(110)-oriented TaFeRhZn surface in F-43m, #216, 8.5 Å film by vdW-DF (remark: doubtful: it includes the strain energy of another functional's geometry) → surface energy 2.12 J m⁻²
Y4SeS3Te2 in C2, #5 by GGA-PBEsol → B0 47 GPa
(100)-oriented Al2PAs surface in Pmn21, #31, 9.8 Å film by GGA-PBEsol → VBM depth below vacuum 5.62 eV
Co3AgCu2 in Pm, #6 by EAM (force field) → B0 131 GPa
SrLa2ZrO6 in R3, #146, N-for-O substitution (NO) (next to 1 Zr), 4.17% N by GGA-PBEsol → total magnetization of the cell 1 μ_B, max. atomic spin moment ms 0.640 μ_B
CaCo2B2N in I4/mmm, (100) surface, 6.9 Å film by rMS-RPBEl → density of states N(E) averaged over approximately EF ± 0.2 eV 0.377 states/eV per atom, max. atomic spin moment ms 1.357 μ_B
Cd3Zn5Te8 in P1, Cl substituting for Te (site 7 of 8), 1 in 16 by r²SCAN → lattice constant a 4.411 angstrom, unit-cell parameter b 9.989 angstrom, unit-cell edge length c 11.71 angstrom, mean dopant–neighbour distance over the 4 closest atoms 2.698 angstrom, ΔV/V (per-atom volumes) -0.405 %
IrAl3 in Cmcm, (001) surface, 16.9 Å film by MS-B86bl → WF 4.23 eV
KCdBiCl6 in P312, #149, neutral Cl vacancy (VCl), 27-atom cell by HSE → theoretical maximum bandgap in the neighbourhood of the Fermi energy 2.213 eV, theoretical energy separation between the highest filled and lowest empty states 1.867 eV, total magnetization of the cell 1 μ_B, max. atomic spin moment ms 0.391 μ_B
(100)-oriented Ta2VO6 surface in P42/mnm, #136, 7.1 Å film by r2SCAN+rVV10 (remark: not the ground state) → surface energy 1.60 J m⁻²
SrY3Co in R-3m, #166, Ni-for-Co substitution (NiCo), 1 in 7 by r²SCAN → lattice constant a 7.657 angstrom, unit-cell edge length c 9.364 angstrom, mean dopant–neighbour distance over the 6 closest atoms 2.751 angstrom, ΔV/V (per-atom volumes) 0.411 %
(11-20)-oriented In4P3As surface in R3m, #160, 8.4 Å film by HSE → theoretical minimum direct band gap 1.824 eV
In3Ga2PSb4 in R3m, #160 by HSE (remark: doubtful: it includes the strain energy of another functional's geometry) → formation energy -0.17 eV atom⁻¹
TiPdNi2Ge2 in P4mm, As substituting for Ge (next to 4 Ni, 4 Pd and 1 Ti), 1 in 8 by LDA (remark: doubtful: it includes the strain energy of another functional's geometry) → energy of substitution -0.23 eV
Fe2Ni7 in P-31m, #162, Pd-for-Ni substitution (PdNi) (next to 6 Fe and 6 Ni), 1 in 21 by HSE → density of states N(E) averaged over approximately EF ± 0.4 eV 0.247 states/eV per atom, spin polarisation near the Fermi level -12.89 %, total magnetization of the cell 37.69 μ_B, max. atomic spin moment ms 3.365 μ_B
(100)-oriented Pd5Au2Te surface in I4/mmm, #139, 4.1 Å film by r²SCAN → surface energy 1.20 J m⁻²
TiCu3 in Pm-3m, #221 by LDA → magnetic moment 0.16 μB/atom
HfWCr4 in F-43m, #216, neutral W vacancy (VW), 24-atom cell by r²SCAN → mean outward NN displacement Δr around the defect 0.000 angstrom, largest atomic shift in the host crystal 0.112 angstrom
(11-20)-oriented CoPt2Cu surface in R-3m, #166, 13.4 Å film by LDA → density of states N(E) averaged over approximately EF ± 0.2 eV 1.047 states/eV per atom, spin polarisation near the Fermi level -54.39 %, max. atomic spin moment ms 2.020 μ_B
Zr5Pb3O in P63/mcm, #193, F-for-O substitution (FO), 1 in 4 by r²SCAN → density of states N(E) averaged over approximately EF ± 0.4 eV 0.527 states/eV per atom
FePd6Al in P4/mmm, #123, neutral Fe vacancy (VFe), 32-atom cell by SCAN+rVV10 → density of states N(E) averaged over approximately EF ± 0.4 eV 0.754 states/eV per atom, spin polarisation near the Fermi level -16.80 %, total magnetization of the cell 15.3 μ_B, max. atomic spin moment ms 3.538 μ_B
K3Ta2NbO9 in Cmmm, #65, neutral O vacancy (VO) (site 2 of 4), 30-atom cell by HLE16 → max. atomic spin moment ms 0.714 μ_B
BaAg2SiS3Se in Cm, #8, Cl-for-Se substitution (ClSe), 1 in 4 by r²SCAN → lattice constant a 8.069 angstrom, unit-cell parameter b 9.748 angstrom, unit-cell edge length c 6.291 angstrom, average distance from the dopant atom to the nearest neighboring atom 2.207 angstrom, ΔV/V (per-atom volumes) 0.782 %
Ni6ZnCdO14 in R3 by vdW-DF-C09 → theoretical E_gap 0.73 eV
(11-20)-oriented Hf4InGaN2 surface in P-6m2, #187, 6.4 Å film by r²SCAN → surface energy 1.88 J m⁻²
(100)-oriented FePd2Cu surface in I4/mmm, #139, 5.8 Å film by TASK → density of states N(E) averaged over approximately EF ± 0.2 eV 0.714 states/eV per atom, spin polarisation near the Fermi level -63.57 %, max. atomic spin moment ms 3.665 μ_B
Sc2ZnGa in P4/mmm, #123, Sn-for-Ga substitution (SnGa), 1 in 8 by LDA → density of states N(E) averaged over approximately EF ± 0.4 eV 0.663 states/eV per atom
Sc12In3Sn in P4/mmm, Cd substituting for In (site 1 of 2), 1 in 6 by GGA-PBEsol → density of states N(E) averaged over approximately EF ± 0.4 eV 1.461 states/eV per atom
RhCo2NiAl4 in R-3m, (10-10) surface, 3.5 Å film by GGA-PBEsol → WF 4.42 eV
Y2IrRh3Ge4 in C222 by HSE → density of states N(E) averaged over approximately EF ± 0.4 eV 0.312 states/eV per atom
BaPtP2 in P2/m, #10, neutral Ba vacancy (VBa), 32-atom cell, from the pure elements by PET-MAD-S 1.6 (machine-learned potential) → energy of formation 3.26 eV
(110)-oriented WPt2Ni2 surface in C2/m, #12, 9.5 Å film by BEEF-vdW (remark: doubtful: it includes the strain energy of another functional's geometry) → surface energy 2.50 J m⁻²